First-principles data

At the r2SCAN+U level, Cr₃WO₈ (P2) shows a theoretical minimum direct band gap of 0.18 eV.
At the r2SCAN+rVV10 level, Rb₃Lu₂Br₉ (P3̄m1) shows a theoretical minimum direct band gap of 4.43 eV.
According to r2SCAN meta-GGA, AgPdF4 (C2/m) has a theoretical minimum direct band gap of 0.34 eV.
At the r2SCAN meta-GGA level, K2NiF4-type SrLaCoO₄ (I4mm) shows a theoretical minimum direct band gap of 1.05 eV.
According to HSE06 hybrid DFT, Te₇SCl₂ (P1) has a theoretical minimum direct band gap of 1.72 eV.
According to r2SCAN meta-GGA, MgH(BH₄) (Pbcm) has a theoretical minimum direct band gap of 5.44 eV.
At the r2SCAN+U level, NaMnFeF₇ (Cc) shows a theoretical minimum direct band gap of 2.10 eV.
According to HSE06 hybrid DFT, potassium sulphate (P3̄m1) has a theoretical minimum direct band gap of 7.10 eV.